Calculated properties

Q: What does linear response in PBEsol give for V3Mo3Si2 in R32?
A: The electron-phonon coupling constant is 0.34.

Task: estimate the linear response in r²SCAN result for FeSi-type PdGa.
Answer: electron-phonon coupling constant 0.27

Task: estimate the linear response in r²SCAN result for Cu2TiAl in Fm-3m.
Answer: electron-phonon coupling constant 0.28

Task: estimate the linear response in PBEsol result for SrCa3Cu in P2_1/m.
Answer: electron-phonon coupling constant 0.18

Task: estimate the linear response in r²SCAN result for NbMoB2 in Amm2 (spin-orbit: if heavy).
Answer: electron-phonon coupling constant 0.539

Q: What does linear response in r²SCAN give for Ca2PdCu2 in Immm?
A: The electron-phonon coupling constant is 0.25.

Q: What does linear response in PBEsol give for ZnTi3N2 in P6_3/mmc?
A: The electron-phonon coupling constant is 0.35.

Task: estimate the linear response in PBEsol result for InTi3N2 in P63/mmc.
Answer: electron-phonon coupling constant 0.53

Q: What does linear response in r²SCAN give for Tm4Pd3Ge in Pmm2?
A: The electron-phonon coupling constant is 0.47.

Q: What does linear response in r²SCAN give for Li3Sc5S8 in R-3m?
A: The electron-phonon coupling constant is 0.23.

Task: estimate the linear response in r²SCAN result for TiNb4Mo3 in Pmmm.
Answer: electron-phonon coupling constant 0.67

Q: What does linear response in r²SCAN give for Pd5Si2 in C2/c?
A: The electron-phonon coupling constant is 0.385.

Q: What does linear response in r²SCAN give for Zn3Al2 in R-3m?
A: The electron-phonon coupling constant is 0.43.

Q: What does linear response in r²SCAN give for YPd3S4 in Pm-3n?
A: The electron-phonon coupling constant is 0.61.

Task: estimate the linear response in r²SCAN result for Ba6Pd2Ag in P-31m.
Answer: electron-phonon coupling constant 0.202

Task: estimate the linear response in r²SCAN result for YCu2 in Imma.
Answer: electron-phonon coupling constant 0.50

Q: What does linear response in r²SCAN give for Zr2SnN in P63/mmc?
A: The electron-phonon coupling constant is 0.529.

Q: What does linear response in r²SCAN give for Nb3GaC2 in P6_3/mmc?
A: The electron-phonon coupling constant is 0.532.

Q: What does linear response in r²SCAN give for NbZn2Al in P4/mmm?
A: The electron-phonon coupling constant is 0.14.

Task: estimate the linear response in PBEsol result for ZrAs in Fm-3m.
Answer: electron-phonon coupling constant 0.77

Task: estimate the linear response in r²SCAN result for Zr3NbC in C2/m.
Answer: electron-phonon coupling constant 0.45

Q: What does linear response in r²SCAN give for BaRhIn4 in Pmma?
A: The electron-phonon coupling constant is 0.28.

Task: estimate the linear response in r²SCAN result for TbNi2Ir3 in P6/mmm.
Answer: electron-phonon coupling constant 0.56

Task: estimate the linear response in r²SCAN result for Sc3Zr5N8 in R-3m.
Answer: electron-phonon coupling constant 0.61

Task: estimate the linear response in r²SCAN result for Ti2Mo2C3 in C2/m.
Answer: electron-phonon coupling constant 0.35

Task: estimate the linear response in r²SCAN result for AlB2 in P6/mmm.
Answer: electron-phonon coupling constant 0.475

Task: estimate the linear response in PBEsol result for HfVB4 in P6/mmm.
Answer: electron-phonon coupling constant 0.32

Q: What does linear response in r²SCAN give for SrIn5 in P6/mmm?
A: The electron-phonon coupling constant is 1.22.

Q: What does linear response in r²SCAN give for Zr2Si in I4/mcm?
A: The electron-phonon coupling constant is 0.23.

Task: estimate the linear response in PBEsol result for Ta2Ru6B in Fm-3m.
Answer: electron-phonon coupling constant 0.48

Task: estimate the linear response in r²SCAN result for Mo3NiB3 in Cmcm.
Answer: electron-phonon coupling constant 0.35

Task: estimate the linear response in r²SCAN result for PtGe2 in Pnnm.
Answer: electron-phonon coupling constant 0.45